First-principles data

| Formula | Space group | Case | Method | Remark | Result | expt. |
|---|---|---|---|---|---|---|
| Ba3SrSi8 | P-3m1 | - | PET-MAD-S 1.6 (machine-learned potential) | - | G<sub>Hill</sub> 31.81 GPa; isotropic Young's modulus in the Voigt–Reuss–Hill (VRH) scheme 78.94 GPa; stiffness matrix element C11 100.5 GPa; stiffness matrix element C12 33.85 GPa; stiffness matrix element C13 33.03 GPa; stiffness matrix element C33 65.43 GPa | - |
| Fe1 Ru1 Te4 | P2/m, monoclinic | - | PBEsol+SOC | - | computed energy gap between occupied and unoccupied states 0.000 eV | - |
| YbCrO3 | Pnma | - | HSE | - | computed largest energy gap near the Fermi level 3.607 eV; computed energy gap between occupied and unoccupied states 3.607 eV; largest on-site spin moment 2.415 Bohr magnetons | ordered moment = 2.8 μB (for Cr, 4.2 K) |
| RhPdZnAl | P4mm | Fe substituting for Rh, 1 in 8 | HSE | - | density of electronic states g(E) within roughly 0.4 eV on either side of the Fermi level 0.189 states/eV per atom | - |
| Ac2 Cl1 N1 O1 | P3m1, trigonal | neutral N self-interstitial (N<sub>i</sub>), vs. pure elements, 30 atoms/cell | HSE | doubtful: it includes the strain energy of another functional's geometry | E<sub>form</sub> 1.82 eV | - |
| HgMgTe2 | R3m | (11-20) surface, 6.9 Å film | r²SCAN | - | ionization potential 5.47 eV | - |
| Br1 F2 Na1 Sn1 | P2<sub>1</sub>/m, monoclinic | - | HSE | - | mean bond length at the Sn site for 4-fold coordination 2.349 Å | - |
| In3Ga2P5 | C2 | (100) surface, 4.5 Å film | LDA | doubtful: it includes the strain energy of another functional's geometry | surface energy 1.17 J m-2 | - |
| Al1 Ti5 Zn4 | P4/mmm, tetragonal | - | HSE | - | density of electronic states g(E) within roughly 0.2 eV on either side of the Fermi level 0.366 states/eV per atom; spin polarization P close to the Fermi level 21.63 % | - |
| ordered NbAs<sub>0.5</sub>P<sub>0.5</sub> | Pc, monoclinic | - | HISS | doubtful: the k-points may have missed a band edge, or a crossing of bands | computed largest energy gap near the Fermi level 0.448 eV; computed energy gap between occupied and unoccupied states 0.448 eV | - |
| Mg2Pt3Pd8 | P-1 | neutral Pd vacancy (next to 2 Mg, 8 Pd and 2 Pt), 26-atom cell, from the pure elements | GGA-PBEsol | - | E<sub>form</sub> 1.35 eV | - |
| Al3 Cu1 Ni1 Pd1 Y3 | P3, trigonal | neutral Y-on-Al antisite (YAl), vs. pure elements, 27 atoms/cell | GGA-PBEsol | - | E<sub>form</sub> 1.28 eV | - |
| Fe7GaAl4 | P-3m1 | (10-10) surface, 7.0 Å film | PBEsol+DMFT | doubtful: the cells may differ in a second way, such as a distortion that only some of them made, so their differences needn't come from the stated change | maximum long-time d-shell magnetic moment in the paramagnetic phase 2.100 Bohr magnetons; max. d-shell μ<sub>inst</sub> 2.499 Bohr magnetons | - |
| As2 Ca6 Ni1 | P-62m, hexagonal | - | GGA-PBEsol | - | cell volume per atom 25.7 A^3/atom | - |
| (100)-oriented Ge1 Ir2 La1 Si1 surface | I4mm, tetragonal | 8.3 Å thin film | HSE | doubtful: it includes the strain energy of another functional's geometry | surface energy 1.70 J m-2 | - |
| (100)-oriented K2 Sn3 Te5 surface | C2/m, monoclinic | 13.6 Å thin film | r²SCAN | - | surface energy 0.13 J m-2 | - |
| Al2 Ga4 S3 Te3 | Cm, monoclinic | - | PET-OMat-S+D3(BJ) (machine-learned potential) | - | cell volume per atom 25.1 A^3/atom | - |
| Ga1 Ru8 Si3 V4 | Pmmm, orthorhombic | - | PBEsol+DMFT | - | maximum long-time d-shell magnetic moment in the paramagnetic phase 0.471 Bohr magnetons; max. d-shell μ<sub>inst</sub> 1.866 Bohr magnetons; quasiparticle mass enhancement 1/Z 1.373 | - |
| In4 N1 P3 | Pmm2, orthorhombic | neutral N-on-P antisite (NP) (site 2 of 2), simulation box of 32 atoms | LC-ωPBE+SOC | doubtful | computed largest energy gap near the Fermi level 4.554 eV; computed energy gap between occupied and unoccupied states 4.554 eV | - |
| Al1 As1 In2 Sb2 | Pm, monoclinic | neutral Al vacancy (VAl) (next to 2 As and 2 Sb), simulation box of 24 atoms | r²SCAN | - | average outward movement of the atoms coordinating the defect site -0.217 Å; maximum host-atom displacement 0.476 Å | - |
| Mo3 Se6 Ta1 Te2 | P3m1, trigonal | Sb substituting for Mo (SbMo) (site 2 of 3), 1 in every 9 substituted | r²SCAN+rVV10 | - | lattice parameter along the a axis 3.460 Å; unit cell dimension c 26.40 Å; mean dopant–neighbour distance over the 6 closest atoms 2.754 Å; change in average atomic volume 2.796 % | - |
| Al5 Fe1 Hf1 | P4/mmm, tetragonal | Mo substituting for Fe (MoFe), 1 in every 4 substituted | HSE | - | ΔE<sub>sub</sub> 0.52 eV | - |
| Pd3Ni3GeSi5 | P4mm | Fe substituting for Ni (site 2 of 3), 1 in 12 | SOGGA | - | density of electronic states g(E) within roughly 0.4 eV on either side of the Fermi level 0.272 states/eV per atom | - |
| β-YPS | C2/m, monoclinic | Ru substituting for Si (RuSi), dopant: Ru, 10% | GGA-PBEsol | - | computed energy gap between occupied and unoccupied states 1.141 eV | - |